Formula, Symmetry, Functional, Remark, Enthalpy of mixing ΔH_mix from the Amm2 end members Zn₄S₃Se and Cd₄S₃Se [meV/atom]
orthorhombic Zn₃CdS₃Se, Amm2, r2SCANh, doubtful: it includes the strain energy of another functional's geometry, 35.51
Zn2Cd2S3Se, Amm2, r2SCANh, doubtful: it includes the strain energy of another functional's geometry, 16.75